Computed values

amorphous Al2O3 between TaN(001) electrodes, Al atom (bonded to 5 O at 1.76 to 2.12 Å; 5.0 Å into the amorphous Al2O3 from the electrode's outer plane) in a stack
functional: PBEsol ΔSCF on r²SCAN geometries
remark: atoms' shifts narrowly missed their lab check; one small model of the interface; the stack has a lower, rebuilt form; the shift's zero is unsure by a few tenths of an eV; the frozen core made Al's shifts 12% off in test molecules
core-level Al 2p binding-energy shift (relative to the mean line 3 to 5.5 Å from the metal in the amorphous Al2O3): 0.30 eV
initial-state part of the Al 2p shift (relative to the mean line 3 to 5.5 Å from the metal in the amorphous Al2O3): 0.16 eV
final-state (screening) part of the Al 2p shift (relative to the mean line 3 to 5.5 Å from the metal in the amorphous Al2O3): 0.14 eV

Al2O3/Al0.25Ga0.75N(0001) interface, Al atom (bonded to 5 O at 1.77 to 2.25 Å; 3.3 Å from the defect's centre; 1.9 Å into the amorphous Al2O3 from the interface at the Ga face (0001) of Al0.25Ga0.75N) at interstitial H (charge +1; 0.7 Å into the amorphous Al2O3 from the interface at the Ga face (0001) of Al0.25Ga0.75N) in a stack
functional: HSE06 ΔSCF
remark: atoms' shifts narrowly missed their lab check; one small model of the interface; the glass has partly ordered; a bond of the stack has broken; the frozen core made Al's shifts 12% off in test molecules
core-level Al 2p binding-energy shift (relative to the same atom without the defect): 0.28 eV

non-crystalline Al2O3 layer over a non-crystalline InGaZnO4 underlayer, Al atom (bonded to 5 O at 1.75 to 2.06 Å; 2.1 Å from the defect's centre; 5.1 Å into the amorphous Al2O3 from the interface) at an O vacancy (charge +2; 4.3 Å into the amorphous Al2O3 from the interface) in a stack
functional: HSE06 ΔSCF
remark: atoms' shifts narrowly missed their lab check; one small model of the interface; includes a wider rearrangement of the stack; the frozen core made Al's shifts 12% off in test molecules
core-level Al 2p binding-energy shift (relative to the mean line inside the amorphous Al2O3 without the defect): 0.58 eV

sphalerite (zinc monosulfide), Al–Al complex (AlZn–AlZn), charge 0, atom: Al with 4 S at 2.32 to 2.80 Å and 1 Al at 2.56 Å, part of the defect
functional: r²SCAN ΔSCF
remark: such values missed their lab check, which had only other elements
core-level Al 2p binding-energy shift (relative to Al on Zn's site at charge +1): -1.57 eV
initial-state part of the Al 2p shift (relative to Al on Zn's site at charge +1): -1.26 eV
final-state (screening) part of the Al 2p shift (relative to Al on Zn's site at charge +1): -0.31 eV

non-crystalline HfO2 layer over a non-crystalline Al2O3 underlayer, Al atom (bonded to 5 O at 1.77 to 1.94 Å; 2.3 Å from the defect's centre; 2.1 Å into the amorphous Al2O3 from the interface) at interstitial H (charge +1; 1.9 Å into the amorphous Al2O3 from the interface) in a stack
functional: r²SCAN ΔSCF on HSE06 geometries
remark: atoms' shifts narrowly missed their lab check; one small model of the interface; the frozen core made Al's shifts 12% off in test molecules
core-level Al 2p binding-energy shift (relative to the same atom without the defect): 0.76 eV

monoclinic HfO2(001) sandwiched between Ti3AlC(001) electrodes, Al atom (bonded to 8 Ti at 2.63 to 2.84 Å and 1 Nb at 2.65 Å; bonded to the added Nb; 0.3 Å into the electrode from the electrode's outer plane) at Nb on Hf's site (2.2 Å into the monoclinic HfO2(001) from the electrode's outer plane) in a stack
functional: LAK ΔSCF on r²SCAN geometries
remark: atoms' shifts narrowly missed their lab check; one small model of the interface; the stack's own moments are left out; the frozen core made Al's shifts 12% off in test molecules
core-level Al 2p binding-energy shift (relative to the mean line inside the electrode without the defect): -0.81 eV

non-crystalline Al2O3 layer over a non-crystalline InGa3Zn2O8 underlayer, Al atom (bonded to 4 O at 1.79 to 2.11 Å and 1 N at 1.84 Å; bonded to the added N; 3.6 Å into the amorphous Al2O3 from the interface) at an O vacancy with added N (charge -1; 5.4 Å into the amorphous Al2O3 from the interface) in a stack
functional: HSE06 ΔSCF
remark: atoms' shifts narrowly missed their lab check; one small model of the interface; includes a wider rearrangement of the stack; the frozen core made Al's shifts 12% off in test molecules
core-level Al 2p binding-energy shift (relative to the same atom without the defect): -0.50 eV

hexagonal La2O3 (P-3m1), Al on La's site next to interstitial H, charge -1, atom: Al with 4 O at 1.78 to 1.82 Å, part of the defect
functional: PBEsol ΔSCF on r²SCAN geometries
remark: such values missed their lab check, which had only other elements
core-level Al 2p binding-energy shift (relative to Al on La's site at charge 0): -0.10 eV

cation-terminated In0.5Ga0.5As(001) capped with Al2O3, Al atom (bonded to 5 O at 1.83 to 1.95 Å and 1 F at 2.10 Å; bonded to the added F; 2.3 Å into the amorphous Al2O3 from the interface) at a Ga dangling bond (backed by two As and one O) with added F (charge 0; at the interface) in a stack
functional: PBEsol ΔSCF on HSE06 geometries
remark: atoms' shifts narrowly missed their lab check; one small model of the interface; the alloy is an ordered stand-in; the frozen core made Al's shifts 12% off in test molecules
core-level Al 2p binding-energy shift (relative to the mean line inside the amorphous Al2O3 without the defect): -0.33 eV
initial-state part of the Al 2p shift (relative to the mean line inside the amorphous Al2O3 without the defect): -0.20 eV
final-state (screening) part of the Al 2p shift (relative to the mean line inside the amorphous Al2O3 without the defect): -0.13 eV

Al2O3/Si(001), Al atom (bonded to 4 O at 1.71 to 1.86 Å; 4.5 Å from the defect's centre; 3.2 Å into the amorphous Al2O3 from the interface) at a Si dangling bond (backed by two Si and one O) (charge 0; spin moment 1 μB; 0.6 Å into the Si from the interface) in a stack
functional: HSE06 ΔSCF
remark: atoms' shifts narrowly missed their lab check; one small model of the interface; the mean of any spin-split line; the frozen core made Al's shifts 12% off in test molecules
core-level Al 2p binding-energy shift (relative to the same atom without the defect): -0.03 eV

non-crystalline ZrO2 layer over a non-crystalline Al2O3 underlayer, Al atom (bonded to 4 O at 1.71 to 1.72 Å; 2.2 Å from the defect's centre; 1.5 Å into the amorphous Al2O3 from the interface) at an O vacancy (charge +2; 2.0 Å into the amorphous Al2O3 from the interface) in a stack
functional: HSE06 ΔSCF
remark: atoms' shifts narrowly missed their lab check; one small model of the interface; includes a wider rearrangement of the stack; the frozen core made Al's shifts 12% off in test molecules
core-level Al 2p binding-energy shift (relative to the same atom without the defect): 0.24 eV

alpha-aluminum(III) oxide, C–F complex (CO–FO), charge -3, atom: Al with 1 F at 1.89 Å, 2 O at 1.89 to 1.96 Å and 1 C at 2.07 Å, part of the defect
functional: PBEsol ΔSCF on r²SCAN geometries
remark: such values missed their lab check, which had only other elements
core-level Al 2p binding-energy shift (relative to the perfect crystal): -2.56 eV

cubic aluminium arsenide, As-site Se (SeAs), charge +1, atom: Al with 3 As at 2.44 Å and 1 Se at 2.55 Å, 2.6 Å from the defect
functional: HSE06 ΔSCF on r²SCAN geometries
remark: such values missed their lab check, which had only other elements; one k-point can split like atoms by about 0.3 eV
core-level Al 2p binding-energy shift (relative to the perfect crystal): 0.79 eV

cubic yttrium sesquioxide, Al–H complex (Al_Y–H_i), charge +1, on the Y site with 6 O at 2.25 to 2.33 Å, atom: Al with 4 O at 1.82 to 1.84 Å, part of the defect
functional: r²SCAN ΔSCF
remark: such values missed their lab check, which had only other elements
core-level Al 2p binding-energy shift (relative to Al on Y's site at charge 0): 0.32 eV
initial-state part of the Al 2p shift (relative to Al on Y's site at charge 0): 0.32 eV
final-state (screening) part of the Al 2p shift (relative to Al on Y's site at charge 0): 0.00 eV

SiO2/Al0.25Ga0.75N (polar faces), Al atom (bonded to 4 N at 1.85 to 1.88 Å; 1.9 Å from the defect's centre; 1.5 Å into the Al0.25Ga0.75N from the interface at the N face (000-1) of Al0.25Ga0.75N) at an N dangling bond (backed by two Ga and one Al) (charge 0; spin moment 1 μB; 1.1 Å into the Al0.25Ga0.75N from the interface at the N face (000-1) of Al0.25Ga0.75N) in a stack
functional: HSE06 ΔSCF
remark: atoms' shifts narrowly missed their lab check; one small model of the interface; the mean of any spin-split line; the frozen core made Al's shifts 12% off in test molecules
core-level Al 2p binding-energy shift (relative to the same atom without the defect): -0.07 eV

4H-carborundum, Al–C complex (Al_Si–C_i), 4H polytype, charge +1, on the Si site with 4 C at 1.89 to 1.90 Å and the C site with 4 Si at 1.89 Å, atom: Al with 5 C at 1.93 to 2.46 Å, part of the defect
functional: HSE06 ΔSCF on r²SCAN geometries
remark: such values missed their lab check, which had only other elements
core-level Al 2p binding-energy shift (relative to Al on Si's site at charge -1): 1.48 eV

monoclinic HfO2 (P21/c), Al on Hf's site next to Y on Hf's site, charge -2, atom: Al with 6 O at 1.86 to 2.12 Å, part of the defect
functional: r²SCAN ΔSCF
remark: such values missed their lab check, which had only other elements
core-level Al 2p binding-energy shift (relative to Al on Hf's site at charge -1): -0.39 eV
initial-state part of the Al 2p shift (relative to Al on Hf's site at charge -1): -0.41 eV
final-state (screening) part of the Al 2p shift (relative to Al on Hf's site at charge -1): 0.02 eV

wurtzite AlN (P63mc), Ca on Al's site next to a vacancy of N, charge 0, atom: Al with 3 N at 1.85 to 1.90 Å, 1.9 Å from the defect
functional: HSE06 ΔSCF on r²SCAN geometries
remark: such values missed their lab check, which had only other elements
core-level Al 2p binding-energy shift (relative to the perfect crystal): 0.17 eV

Al0.25Ga0.75N/GaN(0001) with the Al0.25Ga0.75N coherently strained to the substrate, Al atom (bonded to 3 N at 1.86 Å; 2.1 Å from the defect's centre; 0.9 Å into the Al0.25Ga0.75N from the interface at the N face (000-1) of GaN) at an N vacancy (charge +1; 1.6 Å into the Al0.25Ga0.75N from the interface at the N face (000-1) of GaN) in a stack
functional: PBEsol ΔSCF on HSE06 geometries
remark: atoms' shifts narrowly missed their lab check; one small model of the interface; the alloy is an ordered stand-in; the frozen core made Al's shifts 12% off in test molecules
core-level Al 2p binding-energy shift (relative to the mean line inside the Al0.25Ga0.75N without the defect): 0.70 eV
initial-state part of the Al 2p shift (relative to the mean line inside the Al0.25Ga0.75N without the defect): 1.05 eV
final-state (screening) part of the Al 2p shift (relative to the mean line inside the Al0.25Ga0.75N without the defect): -0.35 eV

non-crystalline Al2O3 on top of a single WSe2 monolayer, Al atom (bonded to 6 O at 1.81 to 2.08 Å; 2.0 Å from the defect's centre; 3.4 Å into the amorphous Al2O3 from the interface) at an O dangling bond (backed by one Al) (charge -1; 1.7 Å into the amorphous Al2O3 from the interface) in a stack
functional: PBEsol ΔSCF on HSE06+D3(BJ) geometries
remark: atoms' shifts narrowly missed their lab check; one small model of the interface; includes a wider rearrangement of the stack; a bond of the stack has broken; the defect has rebonded away from its first site; the frozen core made Al's shifts 12% off in test molecules
core-level Al 2p binding-energy shift (relative to the mean line inside the amorphous Al2O3 without the defect): -0.73 eV
initial-state part of the Al 2p shift (relative to the mean line inside the amorphous Al2O3 without the defect): -0.70 eV
final-state (screening) part of the Al 2p shift (relative to the mean line inside the amorphous Al2O3 without the defect): -0.03 eV

non-crystalline Al2O3 layer over a non-crystalline SiO2 underlayer, Al atom (bonded to 3 O at 1.78 to 1.86 Å and 1 Al at 2.67 Å; 1.6 Å from the defect's centre; 4.0 Å into the amorphous Al2O3 from the interface) at an O vacancy (charge -2; 5.2 Å into the amorphous Al2O3 from the interface) in a stack
functional: PBEsol ΔSCF on HSE06 geometries
remark: atoms' shifts narrowly missed their lab check; one small model of the interface; the frozen core made Al's shifts 12% off in test molecules
core-level Al 2p binding-energy shift (relative to the mean line inside the amorphous Al2O3 without the defect): -1.90 eV
initial-state part of the Al 2p shift (relative to the mean line inside the amorphous Al2O3 without the defect): -1.31 eV
final-state (screening) part of the Al 2p shift (relative to the mean line inside the amorphous Al2O3 without the defect): -0.59 eV

cubic diamond (carbon), Al–Al complex (AlC–AlC), charge 0, atom: Al with 6 C at 1.84 to 2.33 Å and 1 Al at 2.21 Å, part of the defect
functional: PBEsol ΔSCF on r²SCAN geometries
remark: such values missed their lab check, which had only other elements; one k-point can split like atoms by about 0.3 eV
core-level Al 2p binding-energy shift (relative to Al on C's site at charge -1): 2.05 eV

wurtzite GaN (P63mc), Al on Ga's site next to Sc on Ga's site, charge 0, atom: Al with 4 N at 1.88 to 1.91 Å, part of the defect
functional: HSE06 ΔSCF on r²SCAN geometries
remark: such values missed their lab check, which had only other elements
core-level Al 2p binding-energy shift (relative to Al on Ga's site at charge 0): -0.05 eV

amorphous Al2O3 on amorphous InGaZn4O7, Al atom (bonded to 4 O at 1.79 to 1.96 Å and 1 S at 2.29 Å; bonded to the added S; 2.2 Å into the amorphous Al2O3 from the interface) at an O vacancy with added S (charge 0; 0.1 Å into the amorphous Al2O3 from the interface) in a stack
functional: r²SCAN ΔSCF on HSE06 geometries
remark: atoms' shifts narrowly missed their lab check; one small model of the interface; includes a wider rearrangement of the stack; the frozen core made Al's shifts 12% off in test molecules
core-level Al 2p binding-energy shift (relative to the mean line inside the amorphous Al2O3 without the defect): -0.37 eV